First-principles data

DFT-r2SCAN predicts that the scandium cobalt boride Sc<sub>2</sub>Co<sub>12</sub>B<sub>7</sub> (space group No. 174) has a ΔE<sub>f</sub> of -0.27 eV per atom.

DFT-r2SCAN gives Cm<sub>5</sub>Nb<sub>2</sub>O<sub>12</sub> (space group No. 12) a ΔE<sub>f</sub> of -3.37 eV per atom.

r2SCAN+rVV10 gives Mg(NH<sub>3</sub>)(H<sub>5</sub>BN)<sub>2</sub> (magnesium amidoborane monoammoniate) (space group No. 14) a ΔE<sub>f</sub> of -0.42 eV per atom.

r2SCAN+rVV10 gives AgGa4Se7 (space group Pmn21) a ΔE<sub>f</sub> of -0.51 eV per atom.

DFT-r2SCAN predicts that La<sub>2</sub>Zn<sub>2</sub>Al<sub>3</sub> intermetallic (space group No. 12) has a ΔE<sub>f</sub> of -0.44 eV per atom.

DFT-r2SCAN gives Ba<sub>2</sub>Pd<sub>6</sub>GaSn intermetallic (space group No. 12) a ΔE<sub>f</sub> of -0.65 eV per atom.

DFT-r2SCAN gives Th3P4-type Pa<sub>3</sub>As<sub>4</sub> a ΔE<sub>f</sub> of -1.18 eV per atom.

DFT-r2SCAN predicts that Ag3SiS4 (space group Pmn21) has a ΔE<sub>f</sub> of -0.36 eV per atom.

DFT-r2SCAN predicts that the cesium scandium vanadium oxide CsScV<sub>2</sub>O<sub>7</sub> (space group No. 5) has a ΔE<sub>f</sub> of -2.83 eV per atom.

DFT-r2SCAN gives the lanthanum gold germanide LaAu<sub>3</sub>Ge (space group No. 8) a ΔE<sub>f</sub> of -0.62 eV per atom.

r2SCAN+rVV10 predicts that C<sub>2</sub>HN<sub>3</sub>PbS (space group No. 61) has a ΔE<sub>f</sub> of -0.01 eV per atom.

r2SCAN+U+rVV10 predicts that the sodium strontium iron chloride NaSrFe<sub>2</sub>Cl<sub>8</sub> (space group No. 12) has a ΔE<sub>f</sub> of -1.62 eV per atom.

DFT-r2SCAN predicts that NiPt<sub>3</sub> intermetallic (space group No. 62) has a ΔE<sub>f</sub> of -0.04 eV per atom.

DFT-r2SCAN gives Y<sub>2</sub>Au<sub>6</sub>Ga intermetallic (space group No. 164) a ΔE<sub>f</sub> of -0.65 eV per atom.

DFT-r2SCAN predicts that MgCuAu2 (space group P4/mmm) has a ΔE<sub>f</sub> of -0.33 eV per atom.

DFT-r2SCAN predicts that the scandium hafnium antimonide ScHfSb (space group No. 139) has a ΔE<sub>f</sub> of -0.74 eV per atom.

DFT-r2SCAN predicts that the barium silver copper oxide Ba<sub>4</sub>AgCuO<sub>6</sub> (space group No. 63) has a ΔE<sub>f</sub> of -2.14 eV per atom.

r2SCAN+rVV10 predicts that BaAuCmSe<sub>3</sub> (space group No. 63) has a ΔE<sub>f</sub> of -1.70 eV per atom.

r2SCAN+rVV10 gives Hg<sub>3</sub>ZrS<sub>2</sub>Cl<sub>6</sub> (space group No. 14) a ΔE<sub>f</sub> of -1.26 eV per atom.

DFT-r2SCAN gives the zirconium nickel ruthenium antimonide Zr<sub>2</sub>NiRuSb<sub>2</sub> (space group No. 122) a ΔE<sub>f</sub> of -0.85 eV per atom.

DFT-r2SCAN gives Ta<sub>6</sub>Nb<sub>3</sub>Zn intermetallic (space group No. 11) a ΔE<sub>f</sub> of 0.01 eV per atom.

DFT-r2SCAN gives KAsP<sub>2</sub>O<sub>8</sub> (space group No. 148) a ΔE<sub>f</sub> of -2.05 eV per atom.

DFT-r2SCAN gives Sr<sub>2</sub>(SeO<sub>4</sub>)F<sub>2</sub> (space group No. 15) a ΔE<sub>f</sub> of -2.65 eV per atom.

r2SCAN+rVV10 gives K2Pu2TiS6 (space group C2/m) a ΔE<sub>f</sub> of -1.81 eV per atom.